{"compound": "Ca5Ir3S6O6", "space_group": "P-62m", "method": "optB88-vdW", "DOS within ~0.4 eV of EF [states/eV per atom]": 0.578, "spin polarization around the Fermi energy [%]": -11.25, "largest local spin magnetic moment μ_spin [μB]": 0.571}
{"compound": "MgZn3Se3Te", "space_group": "P3m1", "system": "(11-20) surface, 4.1 Å film", "method": "PET-OMAD-S (machine-learned potential)", "specific surface energy [J/m^2]": 0.3}
{"compound": "HfTi7N4", "space_group": "Imm2", "system": "(010) surface, 3.5 Å film", "method": "HISS", "DOS within ~0.2 eV of EF [states/eV per atom]": 0.667}
{"compound": "Ca3SiS", "space_group": "Imma", "method": "MACE-MPA-0+D3(BJ) (machine-learned potential)", "bulk modulus [GPa]": 40}
{"compound": "Rh3Te8", "space_group": "R-3", "system": "P substituting for Te (4-fold site), 1 in 24", "method": "GGA-PBEsol", "DOS within ~0.4 eV of EF [states/eV per atom]": 0.313}
{"compound": "Ga2AlP3 (100)", "space_group": "C2", "system": "d_slab = 17.3 Å", "method": "r2SCAN+D4", "IP [eV]": 5.7}
{"compound": "Zr2CoRh2Ni3", "space_group": "F222", "method": "GGA-PBEsol", "volume [A^3/atom]": 13}
{"compound": "La3AgAl3Ge2", "space_group": "P-62m", "system": "(10-10) surface, 18.9 Å film", "method": "SevenNet-0 (machine-learned potential)", "specific surface energy [J/m^2]": 0.8}